{"formula": "ordered Cd0.4Hg0.4Zn0.2S", "sg": "R3m, rhombohedral", "xc": "PET-OMat-S (machine-learned potential)", "lowest zone-center optical phonon frequency (negative if imaginary) [cm^-1]": 22.58}
{"formula": "N4WY2", "sg": "Fddd, orthorhombic", "xc": "r2SCAN+D3(BJ)", "lowest zone-center optical phonon frequency (negative if imaginary) [cm^-1]": 85.05, "average high-frequency dielectric constant": 6.282, "mean long-wavelength refractive index": 2.506}
{"formula": "AlInTe3", "sg": "Cmc21, orthorhombic", "xc": "rVV10", "lowest zone-center optical phonon frequency (negative if imaginary) [cm^-1]": 22.79}
{"formula": "Ge2LaPtSn", "sg": "I4mm, tetragonal", "xc": "HSE", "lowest zone-center optical phonon frequency (negative if imaginary) [cm^-1]": 61.19}
{"formula": "ordered TaW0.5Mo0.5C2", "sg": "P3m1, trigonal", "xc": "GGA-PBEsol", "lowest zone-center optical phonon frequency (negative if imaginary) [cm^-1]": 86.27}
{"formula": "SiHF3", "sg": "Cmc21", "case": "at 1.5 GPa", "xc": "SevenNet-0+D3(BJ) (machine-learned potential)", "lowest zone-center optical phonon frequency (negative if imaginary) [cm^-1]": 29.61}
{"formula": "GaV5", "sg": "Cmmm, orthorhombic", "case": "on the lattice of V5Si", "xc": "PET-OMat-S (machine-learned potential)", "lowest zone-center optical phonon frequency (negative if imaginary) [cm^-1]": 141.5}
{"formula": "AgAuK2Te2", "sg": "P-6m2, hexagonal", "xc": "GGA-PBEsol", "lowest zone-center optical phonon frequency (negative if imaginary) [cm^-1]": 32.25}